First-principles data

Task: estimate the DFT-HSE06 result for the (Mg_Ga + Mg_Ga) complex in zincblende gallium phosphide (charge -1, spin 1/2, about C2v symmetry, nucleus: P with 3 Ga at 2.33 to 2.35 Å and 1 Mg at 2.48 Å, 3.89 Å from the atom with the most spin, mean of 2 alike) (remark: probably depends on the cell's size; the isotropic part lacks core polarization).
Answer: ³¹P isotropic hyperfine interaction a_iso 45.6 MHz and axial hyperfine parameter b of phosphorus-31 (with A∥ = a + 2b) 37.2 MHz